First-principles data

According to DFT-r2SCAN, Pd2Cu2InSn (I4mm) ((110) plane strained biaxially by -0.8%) has an average volume per atom of 16 Å3/atom.

According to HSE12, Fe2Ge (P63/mmc) has a density of states within about 0.2 eV of the Fermi energy of 0.193 states/eV per atom, a spin polarization ratio near the Fermi energy of 11.97 % and a highest spin magnetic moment among all atomic sites of 3.236 μB.